Simulation summary

cubic Pb₄TeSe₃ (space group Pm3̄m, #221) by GFN1-xTB (tight binding) => mixing energy relative to PbSe and PbTe in the Fm3̄m structure 45.79 meV atom⁻¹
orthorhombic GaAlN₂(010) slab (space group Pmc2₁, #26), 5.4 Å slab by DFT-PBEsol => specific surface energy 1.70 J m⁻²
rhombohedral Li₂BiNbO₆ (space group R3̄, #148) by SevenNet-l3i5 (machine-learned potential) => V/N 11.7 Å³/atom
orthorhombic Sn₃GeO₈ (space group Immm, #71), In dopant on a Sn site (site 1 of 2), 1 in every 6 substituted by DFT (LDA) => calculated maximum gap around the Fermi energy 0.971 eV, calculated highest occupied to lowest unoccupied eigenvalue gap 0.000 eV
FePd3 (space group Pmmm) by MEAM (force field) => Hill-averaged shear modulus GH 45.57 GPa, E_Hill 125.6 GPa
CoNiGeSi (space group P21), (100) surface, 4.6 Å film by DFT-PBE => specific surface energy 0.94 J m⁻²
monoclinic Sn₃GeSi₂N₈ (space group Pm, #6), neutral vacancy on the Sn sublattice (site 2 of 3), 28-atom cell, μi = μi(pure element) by DFT-PBEsol => defect formation enthalpy ΔHf 8.10 eV
orthorhombic HfO₂(001) slab (space group Pbca, #61), 10.2 Å slab by HSE06@PBE => calculated minimum direct energy gap 5.383 eV; vs experiment: bulk HfO2 (phase not stated): smallest direct gap = 5.9 eV
rhombohedral InGaNAs (space group R3m, #160), O dopant on a N site, 1 in every 7 substituted by DFT-PBE => unit cell dimension a 3.843 Å, c-axis length 18.67 Å, mean dopant–nearest-neighbour distance 1.978 Å, relative variation of the volume per atom 1.165 %
α-Ti (space group P63/mmc), (0001) surface, 13.8 Å film by MEAM (force field) => specific surface energy 2.14 J m⁻²; vs experiment: Ti (P63/mmc): mean surface energy = 1.7 J/m²
tetragonal Cd₂SO (space group P4̄m2, #115) by DFT-PBEsol => V/N 19.9 Å³/atom
Heusler LiPd₂Ga(110) slab, 6.3 Å slab by DFT (LDA) => work function 4.16 eV